First-principles data

Q: What does r²SCAN on r²SCAN+rVV10 geometries give for a slab model of the orthorhombic Pca21 HfO2 (011) surface (free-standing, 8 cation layers) (polarization along c, 1 NH2⁻ adsorbed on the positive surface and 1 H⁺ on the negative surface per 37 Å² cell) (remark: not checked against measurements; sensitive to the arrangement of H)?
A: The vacuum level of the positively polarized surface relative to the negatively polarized surface is 0.98 eV.